Computed values

crystal	case	theory	remark	Φ_(surface+adsorbate) [eV]
bare, distorted (100) surface of cubic TaN	intact adsorbed MeSH, at a coverage of 0.65/nm²	r²SCAN on r²SCAN+rVV10 geometries	the thin slab distorts; the surface is metastable, as it has a lower form	2.90
bare Al(111)	reacted MoF6 (split into F4Mo (on Al) and 2 × F (on Al)), coverage 0.91 per nm²	r²SCAN on r²SCAN+rVV10 geometries	other products may be lower	4.98
bare RuAl (110) substrate	intact adsorbed phenol, at a coverage of 1.00/nm²	r²SCAN on r²SCAN+rVV10 geometries	-	3.92
clean Cu(100)	reacted SiH3(NiPr2) (split into C6H16NSi (on Cu) and H (on Cu)), at a coverage of 0.99/nm²	r²SCAN on r²SCAN+rVV10 geometries	other products may be lower	3.91